DFT results

Calculations on Rb₂NaInI₂Cl₂ [#10] with GGA-PBEsol (remark: doubtful: the cell and its end members may not have kept one structure) yield a mixing energy relative to Rb₂NaInI₄ and Rb₂NaInCl₄ in the P2/m structure of 40.66 meV per atom.